GaN(0001), with three F for every four top Ga atoms, after replacing 3.8 N per nm² by 3 F each, reaction N(surface) + 3 HF(g) → 3 F(surface) + NH3(g), 1.05 nm² supercell | r2SCAN+rVV10 (remark: not checked against measurements; a rebuilt layer, which a real surface needn't reach; the polar slab has an unscreened field) | coverage-averaged reaction energy, 0 → this coverage: -2.95 eV | average reaction energy from 2.9 per nm² to this coverage: -2.62 eV
pristine Ni(111), ordered monolayer of the phosphonic acid C2H7O3P (R-PO(OH)2 → RPO3H* + ½ H2, R = ethyl), molecular coverage 3.85 nm⁻², 1 per periodic cell | rev-vdW-DF2 (remark: this kind of calculation missed its lab check) | d_SAM (top uncoated-surface atom to top adsorbate atom, excl. H): 4.9 angstrom
beta-Si3N4, oxygen-boron pair (O(N)–B(Si)), at the N site with 3 Si neighbors (average distance 1.74 Å), spin moment 1 μB in the -1 charge state and 0 μB in the -2 charge state, with the -1 charge state in a metastable structure | HSE06 (remark: one charge is never the lowest (negative U); the pair isn't bound at some charges; such values missed their lab check) | E_rel (q = -1, from the q = -2 geometry): 1.73 eV | SHR in charge state -1, from the geometry of charge state -2: 32 | effective vibrational quantum ħΩ at charge -1 along the generalized coordinate Q between charge states -1 and -2: 50 meV | E_rel (q = -2, from the q = -1 geometry): 1.70 eV | SHR in charge state -2, from the geometry of charge state -1: 26 | effective vibrational quantum ħΩ at charge -2 along the generalized coordinate Q between charge states -1 and -2: 62 meV
fluorinated α-Al2O3(0001), with 10.2 F per nm², reaction AlBr* + F* + HBr(g) → AlBr2* + HF(g) at a top Al atom (originally bonded to 3 F and 3 O), in a rebuilt form of the surface, 1.37 nm² cell | ωB97M-V//r2SCAN+rVV10 (remark: not checked against measurements; the surface has many rebuilt forms, and lower ones may exist) | reaction energy of the ligand's uptake: 0.45 eV
hydrogenated amorphous Si network (H12Si108) in which 10% of the atoms are H, reaction Si-H + HCl → Si-Cl + H2 of one molecule with one Si-H bond, min. found across such bonds | r2SCAN on r2SCAN+rVV10 geometries (remark: the same calculation in r2SCAN+rVV10 missed its lab check on reaction energies; a learned potential made the glass; some cells of the glass have a lower form) | reaction energy ΔE (from the isolated molecule and bare glass, byproduct released as gas, negative if favorable): -0.74 eV
reaction MoBr4(g) + SiHCl3(g) → Mo(SiCl3)Br3(g) + HBr(g) | transition-state theory with Eckart tunneling on PW6B95-D3(BJ)//ωB97X-D3(BJ) (ωB97X-V for some structures) (remark: not checked against measurements) | log₁₀[k∞(100 °C)/(cm³ molec⁻¹ s⁻¹)]: -33.2 | log₁₀[k∞(200 °C)/(cm³ molec⁻¹ s⁻¹)]: -29.2 | log₁₀[k∞(300 °C)/(cm³ molec⁻¹ s⁻¹)]: -26.6 | log₁₀[k∞(400 °C)/(cm³ molec⁻¹ s⁻¹)]: -24.7
alpha-quartz GeO2, hydrogen-vacancy pair (H(i)–v(Ge)), charge -3, atom: O with 1 Ge at 1.69 Å, 1.5 Å from the defect | HSE06 ΔSCF on r2SCAN geometries (remark: such values missed their lab check; an unsure alignment) | O 1s core-level shift relative to the perfect crystal: -3.99 eV
missing O atom with N added, near the boundary of amorphous HfO2 on amorphous InGa3Zn2O8, within non-crystalline InGa3Zn2O8, 2.5 Å from interface no. 1 | HISS (remark: one site in one model; shallow levels aren't counted; includes a wider rearrangement of the stack; a more oxidized form may be more stable; its depth differs with its charge) | thermodynamically stable charge state with EF at the valence band maximum of amorphous InGa3Zn2O8: 5 e
rock-salt PbSe (Fm-3m), niobium on the lead site (Nb(Pb)), each chemical potential set to the energy per atom of the pure element | r2SCAN+rVV10 with HSE06 band edges (remark: not checked against measurements) | defect formation energy at mid-gap: 0.20 eV | favoured charge state with the Fermi energy at the middle of the band gap: 3 e
vapor-phase conversion of Mo(CH2CHCHCH2)2 and N2O to MoO(CH2CHCHCH2)2 and N2 via oxygen transfer | transition-state theory with Eckart tunneling on ωB97M-V//ωB97X-D3(BJ) (remark: this method missed its lab check on rates; needs a change of spin, so may be far slower; overstated, as the saddle lies below the reactants; a far lower saddle may exist) | log10 k (k in cm³ molecule⁻¹ s⁻¹, 100 °C, triplet path, high-pressure limit): -9.4 | log10 k (k in cm³ molecule⁻¹ s⁻¹, 200 °C, triplet path, high-pressure limit): -9.5 | log10 k (k in cm³ molecule⁻¹ s⁻¹, 300 °C, triplet path, high-pressure limit): -9.9 | log10 k (k in cm³ molecule⁻¹ s⁻¹, 400 °C, triplet path, high-pressure limit): -10.3
Rh (Fm-3m), (111) cleavage through a layer of substitutional La on Rh sites, 4.0 La atoms/nm² (1 per 4 primitive surface cells), charge-neutral supercell, cleaved between atomic layers 2.19 Å apart | PBEsol on rescaled r2SCAN geometries (remark: not checked against measurements; may be of another magnetic state) | relaxed cleavage energy (sum over both faces): 2.92 J/m²
RuCp2 adsorbed on Ru(10-15) precovered with 1.8 (Cp) per nm², 1.69 nm² cell | optB88-vdW//rev-vdW-DF2 (remark: the same calculation in rev-vdW-DF2 missed its lab check on clean surfaces; an adsorbate's ring lies on the surface, and has nearly left its metal) | ΔE_ads (negative for stable adsorption): -2.47 eV
Ga vacancy near the In0.5Ga0.5As(110)/Al2O3 interface, depth 1.0 Å into In0.5Ga0.5As from interface 1 (top In0.5Ga0.5As(110)/Al2O3 interface), bonded to 3 As and 1 O | HSE06 (remark: one site in one model; one charge is only metastable; includes a wider rearrangement of the stack; the carrier is trapped on other atoms nearby; not converged with the cell's size; this method missed its lab check) | -1/-2 CTL relative to the In0.5Ga0.5As VBM: 1.13 eV | energy from the -1/-2 defect transition level up to the In0.5Ga0.5As CBM: -0.62 eV | -1/-2 CTL referenced to the VBM of amorphous Al2O3: 5.23 eV | E_CBM(a-Al2O3) − ε(-1/-2): 0.20 eV
amorphous In-Zn oxide (In:Zn = 1:2), In atom (bonded to 5 O at 2.10 to 2.18 Å), defect-free, quenched sample 4 | HSE06 on r2SCAN geometries (remark: such values missed their lab check, which had only other elements; a learned potential made the glass) | ¹¹⁵In quadrupole coupling C_Q (eQV_zz/h): 248 MHz
Zr(N(CH3)2)4(g) + H(g) → Zr(CH3NCH2)(N(CH3)2)3(g) + H2(g) | ωB97M-V//ωB97X-D3(BJ) | κ_Eckart (highest TS, 100 °C): 2 | κ_Eckart (highest TS, 200 °C): 1.5 | κ_Eckart (highest TS, 300 °C): 1.4 | κ_Eckart (highest TS, 400 °C): 1.2
monoclinic HfO2, bromine on the oxygen site (Br(O)), charge +2, spin 1/2, on the O site with 3 Hf at a mean 2.08 Å, about C1 symmetry, nucleus: O with 3 Hf at 2.04 to 2.15 Å, 2.64 Å from the atom with the most spin | HSE06 (remark: this charge is never the stable one) | integrated p spin density inside the atomic PAW sphere: 0.031 electrons
the gas-phase dissociative electron attachment e⁻ + SeH(NiPr2) → SeH⁻ + NiPr2 | ωB97M-V//ωB97X-D3(BJ) (remark: not checked against measurements) | thermochemical threshold at 0 K: -0.18 eV
reaction Al(CH3)(Cp)* → Al(Cp)* + CH3* on Al/Rh-terminated RhAl(110) | harmonic transition-state theory on RPBE//rev-vdW-DF2 (remark: an adsorbate's ring lies on the surface, and has nearly left its metal) | log10(kf/s⁻¹) at 200 °C: 5.6 | log10(kf/s⁻¹) at 300 °C: 7.0 | log10(kf/s⁻¹) at 400 °C: 8.1
Cu (Fm-3m), ordered alloy with Ca on 1 of 16 Cu sites, neutral Cu15Ca cell of symmetry Im-3m, in tension along [110], other stresses relaxed | r²SCAN | d(Cu–Cu) (most elongated Cu–Cu bond, tensile strain ε = 6.1%): 2.698 angstrom | d(Cu–Cu) (most elongated Cu–Cu bond, tensile strain ε = 7.5%): 2.748 angstrom | d(Cu–Cu) (most elongated Cu–Cu bond, tensile strain ε = 10%): 2.843 angstrom
BN (F-43m), chromium on the boron site (Cr(B)), charge 0, spin 3/2, about C2v symmetry, nucleus: Cr with 4 N at 1.81 to 1.82 Å, part of the defect and with the most spin | PBEsol on HSE06 geometries (remark: not checked against measurements) | chromium-53 nuclear quadrupole coupling constant (NQCC): 46.2 MHz
amorphous In-Ga-Zn-O (In:Ga:Zn = 5:1:3), Zn atom (bonded to 4 O; 3.16 Å from the defect) at an O vacancy with one H 3.0 Å away (charge -1; as H on metal; the missing O was bonded to 1 Ga and 2 Zn; the metals nearest to the vacant site are Ga at 1.6 Å, Zn at 1.7 Å, Zn at 2.0 Å, Zn at 3.0 Å and Zn at 3.2 Å) | LAK on r2SCAN geometries (remark: such values missed their lab check; a learned potential made the glass; it may ionize in a larger cell; metals trap two of the electrons, and in HSE06 such forms are almost never as stable as charge +1) | electric quadrupole interaction constant C_Q(⁶⁷Zn): 27.2 MHz
amorphous Ga-Zn oxide (Ga:Zn = 1:1), O atom (bonded to 1 Ga and 2 Zn; to 1 Ga and 3 Zn without the defect; 3.28 Å from the defect) at an O vacancy (charge +2; the missing O was bonded to 2 Ga and 2 Zn; nearest metals Ga at 1.9 Å, Zn at 2.2 Å, Zn at 2.3 Å, Ga at 3.3 Å and Zn at 3.6 Å) | LAK on r2SCAN geometries (remark: such values missed their lab check; a learned potential made the glass; includes a lasting rearrangement of the glass; the sign means little, as η is near 1) | ¹⁷O NMR quadrupolar coupling parameter C_Q: -3.71 MHz
the reaction Mo(C6H6)2* → Mo(C6H6)* + C6H6* on Mo(321) precovered with 10.8 NH per nm², 1.67 nm² cell | rev-vdW-DF2 (remark: this method missed its lab check on clean surfaces' barriers; a lower path may have been missed) | ETS − E(gas-phase reactant): 0.54 eV
amorphous Ga-Zn oxide (Ga:Zn = 1:2), O atom (of a hydroxyl; neighbours Ga at 1.87 Å (which has 4 O), Zn at 2.08 Å (4 O), Zn at 2.20 Å (4 O); H at 0.974 Å; 0.97 Å from the defect) at interstitial H (charge +1; as a hydroxyl; nearest metals Zn at 2.5 Å, Ga at 2.5 Å, Zn at 2.6 Å, Zn at 2.9 Å and Zn at 3.1 Å) | r²SCAN (remark: such values missed their lab check; a learned potential made the glass) | ¹⁷O NMR quadrupolar coupling parameter C_Q: -6.42 MHz | asymmetry parameter of the nuclear quadrupole interaction: 0.33
fluorine diffusion along the Σ=13 (431)[-111] symmetric tilt boundary of body-centred cubic W | r²SCAN (remark: this method missed its lab check) | [-111] diffusion activation energy, migration plus any defect formation: 0.64 eV | [2-57] diffusion activation energy, migration plus any defect formation: 2.12 eV | change in diffusion activation energy from bulk to boundary (direction of lowest activation energy): -0.32 eV | activation energy in the easiest direction minus the bulk value, plus the segregation energy: -3.31 eV
amorphous In-Ga-Zn oxide (In:Ga:Zn = 1:3:6), Ga atom (neighbours O at 1.82, 1.85 and 1.90 Å; H at 1.64 Å; nearest metal Ga at 3.03 Å; 1.64 Å from the defect) at an O vacancy holding one H (charge -1; as H on metal; the missing O was bonded to 1 Ga and 2 Zn; nearest metals Ga at 1.8 Å, Zn at 1.9 Å, Zn at 2.5 Å, Ga at 2.9 Å and Zn at 3.4 Å) | r²SCAN (remark: not checked against measurements; a learned potential made the glass; it may ionize in a larger cell; metals trap two of the electrons, and in HSE06 such forms are almost never as stable as charge +1; without the cell's charged background, about 0.2 eV higher per unit of positive charge; with the core hole its sign may differ) | initial-state contribution to the Ga 1s binding energy shift from the average over Ga atoms in the defect-free film: -0.01 eV | ΔEB(Ga 1s, initial state) with respect to the same site in the defect-free cell: 0.59 eV
pristine Al(111), O atom (in C12H10Co2O6; bonded to C, and to 2 Al of the surface; one of 2 alike) of reacted dicobalt hexacarbonyl tert-butylacetylene (rearranged), surface concentration Γ = 0.91 nm⁻² | RPBE ΔSCF on r2SCAN+rVV10 geometries (remark: its lab check passed, but had no case like this; other products may be lower) | O 1s core-level binding energy relative to EF (calibrated against one experimental peak): 532.18 eV
the gas-phase dissociation SbCl2(OSiMe3)⁻ → SbCl2 + OSiMe3⁻ | ωB97M-V//ωB97X-D3(BJ) (remark: not checked against measurements) | dissociation energy D_0: 2.54 eV
m-ZrO2, lanthanum-germanium pair (La(Zr)–Ge(Zr)), ground-state structure at each charge state q | HSE06 (remark: the pair may not be bound; not checked against measurements) | variation in defect formation energy with Fermi level at the top of the valence band, charge state -3, isotropic volume change of -1.5%: 512 meV | variation in defect formation energy with Fermi level at the top of the valence band, charge state -3, isotropic volume change of +1.5%: -489 meV | formation energy at -2% (001) biaxial strain relative to the unstrained crystal, charge state -3, Fermi level at the valence band maximum: 748 meV | formation energy at +2% (001) biaxial strain relative to the unstrained crystal, charge state -3, Fermi level at the valence band maximum: -740 meV | strain-induced shift in formation energy for charge state q = -3 with EF at the valence band maximum, uniaxial stress along [100], ε = -1%: 247 meV | strain-induced shift in formation energy for charge state q = -3 with EF at the valence band maximum, uniaxial stress along [100], ε = +1%: -253 meV
MoSi2 (I4/mmm), manganese on the silicon site (Mn(Si)), chemical potentials bounded by the elemental phases or spontaneous vacancy formation, competing compounds not considered | r²SCAN (remark: not checked against measurements; may not be converged with the cell's size) | solution energy of Mn under Mo-rich conditions, relative to bulk Mn: 0.60 eV | solution energy of Mn under Si-rich conditions, relative to bulk Mn: 1.31 eV
HfZrO4 (Pc), nitrogen-fluorine pair (N(O)–F(O)), polar orthorhombic phase, Hf and Zr in alternate (001) planes, charge +1, spin 1/2, on the O site with 1 Hf and 2 Zr at a mean 2.11 Å and the O site with 2 Hf and 1 Zr at a mean 2.11 Å, about C1 symmetry, nucleus: O with 2 Hf at 2.04 to 2.17 Å and 1 Zr at 2.16 Å, 2.63 Å from the atom with the most spin | HSE06 (remark: this charge is never the stable one) | isotropic part of the ¹⁷O hyperfine tensor: -17.1 MHz | ¹⁷O anisotropic hfi parameter (A∥ − a)/2: -8.08 MHz | electric quadrupole interaction constant eQV_zz/h of O-17: 1.76 MHz | nuclear quadrupole coupling asymmetry η: 0.29 | net spin within the atom's Voronoi cell: 0.047 electrons | local s-channel spin population (PAW-sphere projection): 0.002 electrons
bare Co(0001), ordered monolayer of the thiol C18H38S (R-SH → RS* + ½ H2, R = octadecyl), 5.44 molecules per nm², 2 per cell | rev-vdW-DF2 | N_gauche in the tails: 0 per cell | average number of bonds formed with the substrate: 2.5 per molecule | mean bond length between adsorbate S and surface Co: 2.25 angstrom